Computed values

formula, space group, system, method, computed smallest valence-to-conduction band gap at the same k-point [eV]
tetragonal rubidium niobate, P4mm, -, HSE06, 3.926
monoclinic ordered Sn0.5Si0.5O2, C2/m, "+2% biaxial strain in the (100) plane, other dimensions held", r²SCAN, 3.287
rhombohedral Li2SnMoO6 (lithium tin molybdenum oxide), R-3, -, PBEsol+U, 2.476
tetragonal TaSbO5, I4mm, at 5 GPa, LAK, 2.419